silver iodide in Fm3̄m, No. 225
functional: r2SCAN meta-GGA
relative energy of the zinc-blende form: -37 meV per atom

titanium monohydride in Fm3̄m, No. 225
functional: r2SCAN meta-GGA
relative energy of the zinc-blende form: 15 meV per atom